First-principles data

Formula, Symmetry, System, Method, Remark, Result
intermetallic Rh₃Tl₄, R3̄m, -, PBEsol, -, volume 19.4 Å³/atom
C₄Cl₄S₃, P1̄, +1.5% biaxial (001) strain at constant perpendicular cell length, rVV10, -, theoretical smallest direct gap 1.579 eV
Pd₂Pt₆Si (palladium platinum silicide), Immm, -, PBEsol, -, density of states within about 0.2 eV of the Fermi level 1.020 states/eV per atom
intermetallic La₂CoAg, R3m, -, PET-OMat-S (machine-learned potential), -, shear modulus (Hill average) 15.71 GPa; Young's modulus (Hill average) 42.02 GPa; energy relative to the P21/m structure 66.21 meV/atom; Poisson's ratio (Hill average) 0.338; longitudinal speed of sound in a polycrystal 3.091 km/s; transverse speed of sound in a polycrystal 1.530 km/s
Lu₂Co₃NiSi₄ (lutetium cobalt nickel silicide), C222, -, LDA, -, density of states within about 0.2 eV of the Fermi level 0.652 states/eV per atom
LaAlS₃ (lanthanum aluminum sulfide), Pm3̄m, -, LDA, -, volume 19.3 Å³/atom
MnP-type vanadium monosulfide, -, -2.4% biaxial (010) strain at constant perpendicular cell length, LDA, -, density of states within about 0.2 eV of the Fermi level 0.876 states/eV per atom
LaSH, P6̄m2, -, PBEsol, -, theoretical smallest direct gap 2.283 eV
C6H4S4, P-1, at 0.5 GPa, CHGNet 0.3.0+D3(BJ) (machine-learned potential), without LO-TO splitting, highest zone-center phonon 3276 cm-1
InCr4NiSe8, F-43m, +2.25% uniaxial strain along [001], PBEsol, doubtful, magnetic moment 0.78 μB/atom
In5GaN3Sb3, Pmm2, -, SevenNet-l3i5 (machine-learned potential), -, shear modulus (Hill average) 9.61 GPa; Young's modulus (Hill average) 27.22 GPa; Poisson's ratio (Hill average) 0.417; longitudinal speed of sound in a polycrystal 3.318 km/s; transverse speed of sound in a polycrystal 1.252 km/s; elastic Debye temperature 147.2 K
AgCo4, I4/m, -, PET-OMat-S (machine-learned potential), -, bulk modulus 160 GPa